Formula; Symmetry; Theory; Energy of mixing from TlBr and TlCl in the Fm-3m structure [meV/atom]
ordered TlBr0.75Cl0.25; Pm-3m, no. 221; PBEsol; 5.584
ordered TlBr0.5Cl0.5; P4/mmm, no. 123; PBEsol; 7.859
Tl4BrCl3; Pm-3m; PW91; 6.380